formula, symmetry, method, remark, computed electronic band gap [eV], experiment
monoclinic strontium selenate (SrSeO4), P21/c, HSE06 hybrid DFT, -, 5.97, -
monoclinic Al2InAs3, Cc, r2SCAN+rVV10, -, 1.74, -
hexagonal In3Zr5Mg, P63/mcm, r2SCAN meta-GGA, -, 0.00, -
tetragonal Be2SrN2, I4/mcm, HSE06 hybrid DFT, -, 3.06, -
monoclinic Ti24CaBa15O64, Cm, HSE06 hybrid DFT, -, 4.33, -
c-boron nitride, -, HSE06 hybrid DFT, -, 5.81, "band gap 6.5 eV (cubic, 300 K)"
tetragonal Cu2Sr2LiO2Se2, I4/mmm, r2SCAN+rVV10, -, 0.00, -
orthorhombic Ho2BaTe4, Pnma, HSE06 hybrid DFT, 4f levels left out, 1.35, -
monoclinic SrP3, C2/m, G0W0 with spin-orbit coupling, -, 1.34, -
tetragonal CuLi3O3, P42/mnm, an optimally tuned hybrid with spin-orbit coupling, -, 3.55, "CuLi3O3 (phase not stated): band gap 0.88 eV (298 K, n-type)"
Bi6Cr2O15, Ccc2, r2SCAN+rVV10, -, 2.44, -
monoclinic calcium gallogermanate (Ca3Ga2Ge4O14), C2, HSE06 hybrid DFT, -, 5.03, -